DFT results

monoclinic HfO2 (space group P21/c), Mg on Hf's site next to a vacancy of O, on the O site with 3 Hf neighbours at a mean 2.08 Å, net spin 0 μB at charge +2 and 1 μB at charge +1
functional: HISS
remark: one charge is never the lowest (negative U); the carrier changes its orbital on the way; one vibration describes it poorly; the host also self-traps holes; such barriers missed their lab check, and real ones can be far lower
classical thermal barrier for hole capture from the 1D configuration-coordinate model, starting charge state +1: 0.57 eV

β-silicon nitride (space group P6_3/m, hexagonal), antisite silicon on the nitrogen sublattice neighboring a magnesium atom occupying a silicon lattice site, N site, CN = 3 (Si), d_avg = 1.74 Å, M = 1 μB (q = -2), 0 μB (q = -3)
functional: hybrid DFT (HSE06)
remark: the pair isn't bound at some charges; such barriers missed their lab check, and real ones can be far lower
electron capture barrier Eb (classical, CCD, initial charge state q = -2): 0.05 eV
activation barrier for capture of an electron at charge -2, Marcus model: 0.03 eV
Marcus hole-capture barrier, q = -3: 2.20 eV

3C-SiC (space group F-43m), Pt on Si's site, net spin 1 μB at charge +1 and 2 μB at charge 0
functional: hybrid DFT (HSE06)
remark: the spin is unsure; from an extrapolated curve; such barriers missed their lab check, and real ones can be far lower
electron capture barrier Eb (classical, CCD, initial charge state q = +1): 0.39 eV
classical thermal barrier for hole capture from the 1D configuration-coordinate model, starting charge state 0: 0.87 eV

HfZrO4 (space group Pc), C on O's site, on the O site with 2 Hf + 2 Zr neighbours at a mean 2.19 Å, net spin 1 μB at charge +3 and 0 μB at charge +2
functional: HISS
remark: it has rearranged away from the named sites; the host also self-traps holes; such barriers missed their lab check, and real ones can be far lower
classical thermal barrier for hole capture from the 1D configuration-coordinate model, starting charge state +2: 1.14 eV
Marcus hole-capture barrier, q = +2: 1.16 eV

diamond cubic silicon (space group Fd-3m, cubic), silicon interstitial neighboring substitutional gold, total magnetic moment 1 μB for q = 0 and 0 μB for q = -1, metastable configuration at q = -1
functional: HISS
remark: it has rearranged away from the named sites; one charge is never the lowest (negative U); such barriers missed their lab check, and real ones can be far lower
electron capture barrier Eb (classical, CCD, initial charge state q = 0): 0.00 eV
activation barrier for capture of an electron at charge 0, Marcus model: 0.00 eV